First-principles data

We ran DFT (r2SCAN) on wurtzite-derived Mg₂SbN₃ (Cmc2₁) and found that its calculated bandgap is 1.98 eV. When Zn₂MoO₄(SeO₃) (P2₁) is calculated with DFT (r2SCAN), the calculated bandgap is 4.16 eV. We ran DFT (r2SCAN) on ZrMoO5 (C2/c) and found that its calculated bandgap is 2.49 eV. We ran DFT (r2SCAN) on Na₂Ba₆Nb₂O₉(PO₄)₂ (P3̄m1) and found that its calculated bandgap is 3.68 eV. When PbTi2O5 (Pmmn) is calculated with DFT (r2SCAN), the calculated bandgap is 2.74 eV. When Sc2AsSe (P63/mmc) is calculated with DFT (r2SCAN), the calculated bandgap is 0.00 eV. We ran DFT (r2SCAN) on Ta₃S₄ (P6₃/m) and found that its calculated bandgap is 0.00 eV. When Tl₂TiTeO₆ (R3) is calculated with r2SCAN+rVV10, the calculated bandgap is 1.39 eV. We ran r2SCAN+rVV10 on Ba₂NBr (R3̄m) and found that its calculated bandgap is 1.22 eV. We ran DFT (r2SCAN) on ScAlO3 (P21/m) and found that its calculated bandgap is 5.43 eV. We ran DFT (r2SCAN) on SrCu₄TiO(PO₄)₄ (P42₁2) and found that its calculated bandgap is 1.84 eV. Experimentally, As2Se3 (amorphous) has an optical gap of 1.75 eV (approximate). We ran r2SCAN+rVV10 on As₂Se₃ (arsenic selenide) (P3̄m1) and found that its calculated bandgap is 0.66 eV. We ran r2SCAN+rVV10 on Rb₂PdSe₂ (Immm) and found that its calculated bandgap is 1.12 eV. When SrHfN₂ (P4/nmm) is calculated with DFT (r2SCAN), the calculated bandgap is 1.97 eV. When La3MoO7 (Cmcm) is calculated with r2SCAN+U, the calculated bandgap is 1.18 eV. When CaIn2Se4 (Cccm) is calculated with r2SCAN+rVV10, the calculated bandgap is 2.00 eV. When Ti2(SO4)3 (P-1) is calculated with r2SCAN+U, the calculated bandgap is 1.70 eV. Experiment gives Cu2HgSnSe4 (I-42m) a band gap of 0.17 eV (tetragonal). When stannite Cu2HgSnSe4 (I-42m) is calculated with DFT (r2SCAN), the calculated bandgap is 0.00 eV. When MgZnSeS (P3m1) is calculated with DFT (r2SCAN), the calculated bandgap is 2.32 eV. We ran r2SCAN+rVV10 on defect chalcopyrite HgGa2Te4 (I-4) and found that its calculated bandgap is 1.15 eV. When Cu[B(OH)₄]Cl (P4/n) is calculated with DFT (r2SCAN), the calculated bandgap is 1.48 eV. We ran DFT (r2SCAN) on SrAl2Si2O8 (C2/c) and found that its calculated bandgap is 5.42 eV. When BaHf₂O₅ (C2/m) is calculated with DFT (r2SCAN), the calculated bandgap is 4.10 eV. In experiments on Dy2S3 (Pnma), the band gap is 1.77 eV (orthorhombic). We ran DFT (r2SCAN) on alpha-dysprosium(III) sulfide (remark: 4f levels left out) and found that its calculated bandgap is 1.03 eV. When InAlS3 (Cmc21) is calculated with r2SCAN+rVV10, the calculated bandgap is 2.42 eV. We ran r2SCAN+U on NiSn(BO₃)₂ (R3̄) and found that its calculated bandgap is 3.97 eV. When CuNiF₄ (P2₁/c) is calculated with r2SCAN+U, the calculated bandgap is 1.37 eV. In experiments on NiMoO4 (C2/m), the band gap is 2.0 eV. We ran r2SCAN+U on NiMoO₄ (nickel molybdate) (Cmcm) and found that its calculated bandgap is 3.63 eV. When Mg₃CdO₄ (Cmmm) is calculated with DFT (r2SCAN), the calculated bandgap is 3.09 eV. We ran DFT (r2SCAN) on GaAlS3 (Cc) and found that its calculated bandgap is 2.76 eV. We ran DFT (r2SCAN) on Ca₃Zr₂O₇ (Cmcm) and found that its calculated bandgap is 4.06 eV. We ran r2SCAN+U on brownmillerite tetracalcium aluminoferrite and found that its calculated bandgap is 2.27 eV.